At the r²SCAN level, an interstitial phosphorus atom in CuAl2 [#140] (another low-energy configuration, P with 5 Al and 2 Cu neighbors and 1.54 Å from the closest Al site of the perfect crystal, host Al pushed off-site) shows a shortest phosphorus-aluminum distance of 2.23 Å and a shortest phosphorus-copper distance of 2.54 Å.
At the r²SCAN level, L12 Al3Sc Σ5 (210)[001] STGB containing P substituted for Sc (with 0.89 solute atoms per square nanometre) shows a minimum P-Al internuclear distance of 2.53 Å, a minimum P-Sc internuclear distance of 2.74 Å and a normal expansion relative to the clean grain boundary of 0.04 Å.